When beryllium at a substitutional site in diamond cubic Si (No. 227) (charge -1, spin 1/2, about C3v symmetry, nucleus: Si with 4 Si at 2.36 Å, 7.6 Å from the atom with the most spin, mean of 3 alike) is calculated with r²SCAN on HSE06 geometries (remark: probably depends on the cell's size; the isotropic part lacks core polarization), the ²⁹Si a_iso is -3.03 MHz and the anisotropic part b of the silicon-29 hyperfine interaction (where A∥ = a + 2b) is -1.33 MHz.

We ran PBEsol on HSE06 geometries on nitrogen-site arsenic in beta-Si3N4 (charge -1, spin 1/2, on the N site with 3 Si at a mean 1.74 Å, about C1 symmetry, nucleus: Si with 4 N at 1.72 to 1.80 Å and 1 Si at 2.44 Å, 2.44 Å from the atom with the most spin) (remark: this charge is never the stable one; the isotropic part lacks core polarization) and found that its ²⁹Si a_iso is -38.9 MHz and its anisotropic part b of the silicon-29 hyperfine interaction (where A∥ = a + 2b) is -16.2 MHz.

When a carbon–silicon divacancy in 3C-SiC (3C polytype, charge -1, spin 1/2, about Cs symmetry, nucleus: Si with 4 C at 1.83 to 1.91 Å, 1.83 Å from the atom with the most spin) is calculated with DD-PBE0 on HSE06 geometries (remark: the isotropic part lacks core polarization), the ²⁹Si a_iso is 26.3 MHz and the anisotropic part b of the silicon-29 hyperfine interaction (where A∥ = a + 2b) is 0.52 MHz.

We ran HSE06 on a defect pair of oxygen-site fluorine and a silicon monovacancy in alpha-quartz SiO2 (charge -2, spin 1/2, about C1 symmetry, nucleus: Si with 4 O at 1.61 to 1.62 Å, 4.23 Å from the atom with the most spin) (remark: HSE06, which gave the structure, may spread the hole too far; the isotropic part lacks core polarization) and found that its ²⁹Si a_iso is -3.78 MHz and its anisotropic part b of the silicon-29 hyperfine interaction (where A∥ = a + 2b) is -0.52 MHz.